With TASK, we obtain for KAgC₂N₂ (R3̄m, rhombohedral) (-3% uniaxial strain along [1-100]) (remark: doubtful) a hole mass (harmonic mean over directions) of 3.337 m_e.
With rev-vdW-DF2, we obtain for InGaS3 (Cmc21) a volume of 23 Å³/atom.
With r²SCAN+D3(BJ), we obtain for Hf₃PtSe₈ (P3̄m1, trigonal) (-3% biaxial strain in the (0001) plane) a lattice constant a of 3.620 Å, a lattice constant c of 24.54 Å, a density of 8.121 g/cm³, a mean distance to the nearest neighbour of 2.600 Å, a shortest distance from Hf to its first shell of neighbours of 2.636 Å and a longest distance from Hf to its first shell of neighbours of 2.637 Å.
Calculations on C5H8Se3 (C2/c) (on the lattice of C5H8Te3) with HLE17 yield a computed band gap of 2.1 eV.
Calculations on Ba₃HfZr₂P₆ (C2/m, monoclinic) with SevenNet-0 (machine-learned potential) yield a formation energy of -1.1 eV/atom.
With HSE06, we obtain for Li6Si (R-3m) a formation energy of -0.2 eV/atom.
With HSE06+D3(BJ), we obtain for C₃₆H₃₀N₄ (P1̄, triclinic) (at 2 GPa) a lowest optical phonon at the zone centre (negative if imaginary) of 61.98 cm⁻¹.
Calculations on ordered Cs₀.₂₅Li₀.₇₅TaO₃ (Im3̄, cubic) with DD-r²SCANH yield a computed band gap of 4.1 eV.